Simulation summary

At the BEEF-vdW level, N4NbTiZr2 [P-6m2] (remark: doubtful: it includes the strain energy of another functional's geometry) shows a ΔEf of -1.44 eV per atom.
According to DFT-HSE06, Pt3Yb [Pm-3m] (remark: doubtful: it includes the strain energy of another functional's geometry) has a ΔEf of -0.65 eV per atom.
At the r2SCAN+rVV10 level, O6Ta2V [C2/m] shows a ΔEf of -2.90 eV per atom.
At the PET-MAD-S 1.6 (machine-learned potential) level, C7Hf4Nb3 [C2/m] shows a ΔEf of -0.96 eV per atom.
At the WC level, Ga2InP2Sb [Imm2] (remark: doubtful: it includes the strain energy of another functional's geometry) shows a ΔEf of -0.19 eV per atom.
At the r2SCAN+SOC level, AgHfSc [Pnma] shows a ΔEf of -0.09 eV per atom.
At the DFT-PBEsol level, Cs2GeF2BrCl3 [Fmm2] shows a ΔEf of -1.89 eV per atom.
At the BEEF-vdW level, Hg2MnTcF12 [C2/m] (remark: doubtful: it includes the strain energy of another functional's geometry) shows a ΔEf of -1.88 eV per atom.
At the DFT-PBEsol level, CdHg3Se2Te2 [R3m] shows a ΔEf of -0.24 eV per atom.
At the PET-MAD-S 1.6 (machine-learned potential) level, AgCuZn2 [I-4m2] shows a ΔEf of -0.04 eV per atom.
At the SevenNet-0 (machine-learned potential) level, Al4Sc3Y [Im-3m] shows a ΔEf of -0.45 eV per atom.
According to BEEF-vdW, CoPSe [P21/c] (remark: doubtful: it includes the strain energy of another functional's geometry) has a ΔEf of -0.38 eV per atom.
At the DFT-r2SCAN level, GePdZr [Pnma] shows a ΔEf of -0.96 eV per atom.
At the PET-OMat-S (machine-learned potential) level, B4CeNi [I4/mmm] shows a ΔEf of -0.59 eV per atom.
According to DFT-r2SCAN, Mo4Cr3 [I4/mmm] has a ΔEf of 0.20 eV per atom.
According to r2SCAN+SOC, C3La5Se3Y [Cm] (remark: doubtful: it includes the strain energy of another functional's geometry) has a ΔEf of -1.28 eV per atom.